Q: What does HSE06 give for aluminum on the zirconium site (Al_Zr) in reidite (ZrSiO4) (remark: further charges may be stable)?
A: The ε(-/+) − Ev is 0.93 eV and the Ec − ε(-/+) is 5.05 eV.

Q: What does r2SCAN with HSE06 band edges give for aluminum on the silicon site (Al_Si) in HgCu2SiSe2S2 (Fmm2)?
A: The ε(-/0) − Ev is 0.04 eV and the Ec − ε(-/0) is 1.28 eV.

Task: estimate the r2SCAN with HSE06 band edges result for a silicon vacancy (V_Si) in Mg3SrSiN4 (I4_1/a).
Answer: ε(3+/4+) − Ev 0.24 eV, Ec − ε(3+/4+) 3.52 eV, ε(2+/3+) − Ev 1.11 eV, Ec − ε(2+/3+) 2.65 eV, ε(+/2+) − Ev 1.58 eV and Ec − ε(+/2+) 2.18 eV

Q: What does r2SCAN+rVV10 with HSE06 band edges give for a selenium vacancy (V_Se) in Zn2HgSe3 (Cc) (on the 4a site, fractional coordinates 0.14, 0.09, 0.4)?
A: The ε(0/2+) − Ev is 0.53 eV and the Ec − ε(0/2+) is 0.91 eV.

Q: What does HSE06 give for a silver vacancy (V_Ag) in chalcopyrite GaAgSe2 (I-42d)?
A: The ε(-/0) − Ev is 0.05 eV and the Ec − ε(-/0) is 1.35 eV.

Q: What does HSE06 give for a germanium-on-magnesium antisite (Ge_Mg) in Mg2GeS4 (Pnma) (on the 4a site, fractional coordinates 0, 0, 0) (remark: further charges may be stable)?
A: The ε(+/2+) − Ev is 0.98 eV, the Ec − ε(+/2+) is 2.51 eV, the ε(0/+) − Ev is 1.26 eV and the Ec − ε(0/+) is 2.24 eV.

Task: estimate the r2SCAN with HSE06 band edges result for an interstitial hydrogen atom (H_i) in TiSe2O6 (P2_1/c).
Answer: ε(0/+) − Ev 3.37 eV and Ec − ε(0/+) 0.65 eV

Q: What does HSE06 give for an interstitial hydrogen atom (H_i) in fergusonite NbLuO4 (C2/c)?
A: The ε(0/+) − Ev is 4.05 eV, the Ec − ε(0/+) is 1.17 eV, the ε(-/0) − Ev is 4.06 eV and the Ec − ε(-/0) is 1.17 eV.

Q: What does HSE06 give for a silicon vacancy (V_Si) in low quartz (SiO2) (remark: the host may rearrange around v_Si(-2))?
A: The ε(2-/0) − Ev is 4.26 eV and the Ec − ε(2-/0) is 3.52 eV.

Q: What does HSE06 give for potassium on the barium site (K_Ba) in TaBa3NaO6 (R-3c)?
A: The ε(-/+) − Ev is 0.79 eV and the Ec − ε(-/+) is 4.13 eV.

Task: estimate the HSE06 result for a nitrogen vacancy (V_N) in MgGeN2 (I-42d).
Answer: ε(-/0) − Ev 3.26 eV and Ec − ε(-/0) 0.70 eV

Task: estimate the r2SCAN with HSE06 band edges result for C on O's site in BaSi4O9 (P321) (site 6g at 0.26 0.74 0.68).
Answer: ε(+/2+) − Ev 2.25 eV, Ec − ε(+/2+) 4.20 eV, ε(2-/-) − Ev 4.76 eV and Ec − ε(2-/-) 1.69 eV